{"formula": "Fe₃Ir", "sg": "Fm3̄m", "case": "neutral point defect V_Ir, 32-atom cell, Ir-rich", "xc": "r2SCAN+rVV10", "defect formation enthalpy ΔHf [eV]": 2.95}
{"formula": "MnFeAlB2", "sg": "C2/m", "xc": "optB88-vdW", "net magnetization [μB per atom]": 0.39}
{"formula": "Ti₄TlIn₃Sn₄", "sg": "Cm", "xc": "PET-OMat-S (machine-learned potential)", "bulk elastic modulus [GPa]": 77}
{"formula": "ordered MoS₀.₅Se₁.₅", "sg": "P3m1", "case": "neutral point defect V_Se (site 3 of 3), 24-atom cell, from the pure elements", "xc": "rev-vdW-DF2", "defect formation enthalpy ΔHf [eV]": 2.96}